1. amorphous Si3N4 with 4.3 NH2 and 4.3 NH per nm², reaction CoCp(CO)2 → Co(C5H5)(CO)* + CO (CoCp(CO)2 = dicarbonyl(cyclopentadienyl)cobalt), 1.16 nm² cell: r2SCAN+rVV10 (remark: its electronic state is in doubt; one patch of a glass that a learned potential made; the slab has a lower form) Bader charge of the reacting N atom at the transition state -1.89 e, Bader charge of the reacting Co atom at the transition state 0.89 e, Bader charge of the reacting C atom at the transition state 0.97 e
2. α-cristobalite SiO2(101) slab terminated with NH2 at 4.9 groups/nm², reaction N-H* + RuO4 → N-RuO3(OH)*, lateral cell area: 1.63 nm²: r2SCAN+rVV10 (remark: the slab has a lower form; the surface is metastable, as it has a lower form) Bader charge of the reacting N atom at the transition state -1.57 e, Bader charge of the reacting H atom at the transition state 0.59 e, Bader charge of the reacting Ru atom at the transition state 2.36 e, Bader charge of the reacting O atom at the transition state -0.88 e
3. bare Cu(111), reaction C2H3O2* + NH3 → AcOH + NH2* at a full inhibitor layer of acetic acid (bound by AcOH → C2H3O2* + ½ H2; 6.7 per nm²), 1.48 nm² cell: r2SCAN+rVV10 (remark: other bonds change too) Bader charge of the reacting N atom at the transition state -1.26 e, Bader charge of the reacting H atom at the transition state 0.60 e